In1 N2 Sc1 (R-3m, rhombohedral), (0001) in-plane biaxial strain of +2%, no out-of-plane cell relaxation
functional: DFT (PBE)
strain-induced change in total energy: 12.73 meV per atom
average in-plane stress (σxx + σyy)/2 (tensile > 0): 8.309 GPa

trigonal Te (P3221, trigonal), (0001) in-plane biaxial strain of -2.25%, no out-of-plane cell relaxation
functional: PET-OMat-S+D3(BJ) (machine-learned potential)
strain-induced change in total energy: 7.095 meV per atom
average in-plane stress (σxx + σyy)/2 (tensile > 0): -1.667 GPa

NaBiS2 (R-3m), -1.5% biaxial strain in the (0001) plane
functional: PET-OMAD-S (machine-learned potential)
strain-induced change in total energy: 2.995 meV per atom
average in-plane stress (σxx + σyy)/2 (tensile > 0): -1.373 GPa

MoMn3O8 (P2/m), +2% biaxial strain in the (001) plane, other dimensions held
functional: SevenNet-l3i5 (machine-learned potential)
strain-induced change in total energy: 9.123 meV per atom
average in-plane stress (σxx + σyy)/2 (tensile > 0): 6.508 GPa

Ca1 Nb2 O6 Pb1 (Amm2, orthorhombic), uniaxial strain ε = -1.5% along [100]
functional: SevenNet-l3i5 (machine-learned potential)
strain-induced change in total energy: 2.417 meV per atom
uniaxial stress (tension positive): -3.825 GPa

Al2 C2 Nb3 Ti1 (P3m1, trigonal), biaxially strained by +2.4% in the (0001) plane
functional: DFT (PBEsol)
remark: doubtful
strain-induced change in total energy: 15.51 meV per atom

FeCoPt2B4 (Pm), +0.8% biaxial strain in the (100) plane
functional: MACE-MPA-0 (machine-learned potential)
remark: doubtful: it relaxed to a cell whose proportions differ from the given one's by over 8%
strain-induced change in total energy: 0.838 meV per atom
average in-plane stress (σxx + σyy)/2 (tensile > 0): 1.673 GPa

Nb1 W6 (Fmmm, orthorhombic), ε = +1% along [001], all other strain components zero
functional: PET-OMat-S (machine-learned potential)
strain-induced change in total energy: 2.124 meV per atom
uniaxial stress (tension positive): 4.131 GPa

Ge1 Si15 (Amm2, orthorhombic), biaxially strained by +1.5% in the (010) plane
functional: Tersoff (force field)
strain-induced change in total energy: 5.336 meV per atom
average in-plane stress (σxx + σyy)/2 (tensile > 0): 2.799 GPa

K2 Nb1 O6 Ta1 (P4/mmm, tetragonal), strained +2.4% in shear between [100] and [001]
functional: DFT (PBEsol)
strain-induced change in total energy: 2.231 meV per atom
τ: 2.336 GPa

cubic BaZrO3, (111) in-plane biaxial strain of +2%, no out-of-plane cell relaxation
functional: DFT (PBE)
strain-induced change in total energy: 12.43 meV per atom
average in-plane stress (σxx + σyy)/2 (tensile > 0): 6.538 GPa

cubic SnO2 (Pa-3, cubic), biaxially strained by -1% in the (111) plane
functional: rigid-ion Morse (force field)
strain-induced change in total energy: 3.088 meV per atom
average in-plane stress (σxx + σyy)/2 (tensile > 0): -4.533 GPa

Cd2 S1 Se1 (P-4m2, tetragonal), (001) in-plane biaxial strain of +3%, no out-of-plane cell relaxation
functional: vdW-DF-cx
strain-induced change in total energy: 16.51 meV per atom
average in-plane stress (σxx + σyy)/2 (tensile > 0): 3.013 GPa

Al2SnO5 (Cmcm), -0.8% biaxial strain in the (001) plane
functional: MACE-MPA-0 (machine-learned potential)
strain-induced change in total energy: 1.306 meV per atom
average in-plane stress (σxx + σyy)/2 (tensile > 0): -2.339 GPa

CuGaBr4 (C2/m), +0.5% uniaxial strain along [010]
functional: SevenNet-l3i5+D3(BJ) (machine-learned potential)
strain-induced change in total energy: 0.059 meV per atom
uniaxial stress (tension positive): 0.143 GPa

B2 Co1 Fe2 Ni1 (Fmm2, orthorhombic), (001) in-plane biaxial strain of +2.25%, no out-of-plane cell relaxation
functional: PET-OMat-S (machine-learned potential)
strain-induced change in total energy: 13.82 meV per atom
average in-plane stress (σxx + σyy)/2 (tensile > 0): 10.45 GPa